HSE gives Ni substituting for Al in YPd5Al2 [Fmmm] (1 in 8) a ΔE_sub of 2.40 eV.
GGA-PBEsol gives the (100) intermetallic LaZr2Ga2 surface [I4/mmm, tetragonal] (6.4-Å-thick slab) a surface formation energy of 1.57 J/m².
r²SCAN gives intermetallic AgCu3Zn4 [P4/mmm, tetragonal] a near-Fermi-level density of states (DOS, window half-width ≈ 0.4 eV) of 0.241 states/eV per atom.
HSE gives cadmium zinc selenide (Cd2Zn3Se5) [I-4m2, tetragonal] a theoretical E_gap of 1.84 eV.
rMS-RPBEl gives lanthanum copper cobalt phosphide (LaCuCoP2) [I-4m2, tetragonal] a near-Fermi-level density of states (DOS, window half-width ≈ 0.2 eV) of 0.536 states/eV per atom.
r²SCAN gives the (010) Sn3Ge2Si surface [Cm, monoclinic] (6.4 Å slab, dangling bonds saturated with H) a distance between the slab's top and bottom atomic planes, not counting H of 4.254 Å and a shortest distance between non-H atoms of 2.387 Å.
optB88-vdW predicts that a (100) slab of tantalum niobium carbide (TaNb2C3) [P4/nmm, tetragonal] (9.4-Å-thick slab) (remark: doubtful: it includes the strain energy of another functional's geometry) has a surface formation energy of 3.38 J/m².
r²SCAN+SOC gives a substitutional Sb impurity at the Ge site (Sb_Ge) in nickel tin germanide (Ni5SnGe) [P4/mmm, tetragonal] (substitution level 1/4) a ΔE_sub of 0.73 eV.
optPBE-vdW predicts that potassium lutetium oxide (KLuO2) [P63/mmc, hexagonal] has an average electron effective mass of 0.41 m0.
r²SCAN+rVV10 gives Cl substituting for C (site 2 of 2) in graphite (C) [P63/mmc] (2.78% Cl) (remark: doubtful: the moment doesn't fit the electron count, so bands are partly filled on this k-mesh) a cell spin magnetic moment of 0.656 Bohr magnetons and a maximum spin magnetic moment on a single atom of 0.072 Bohr magnetons.
GGA-PBEsol gives hafnium titanium vanadium oxide (Hf2TiVO8) [Pmmm, orthorhombic] a length of lattice vector a of 3.086 Å, a unit cell dimension b of 6.584 Å and a length of lattice vector c of 6.639 Å.
HISS predicts that the (010) Y6BS5 surface [C2/m, monoclinic] (11.6-Å-thick slab) has a theoretical E_gap of 0.00 eV.
GGA-PBEsol gives the (100) surface of TiPtAu [P4/nmm] (10.1 Å film) a surface formation energy of 2.36 J/m².
r²SCAN predicts that a (100) slab of magnesium cadmium sulfide (MgCdS2) [P-4m2, tetragonal] (6.1-Å-thick slab) has a theoretical E_gap of 2.66 eV.
BLYP predicts that the (101) surface of Nb2Co2In [P4/mbm] (8.4 Å film) has a near-Fermi-level density of states (DOS, window half-width ≈ 0.2 eV) of 0.948 states/eV per atom.
GGA-PBEsol predicts that Br substituting for N in Co3N [P6322] (1 in 6) has a near-Fermi-level density of states (DOS, window half-width ≈ 0.4 eV) of 1.282 states/eV per atom, a spin polarisation of the electronic states near the Fermi level of -47.29 %, a cell spin magnetic moment of 16.94 Bohr magnetons and a maximum spin magnetic moment on a single atom of 1.045 Bohr magnetons.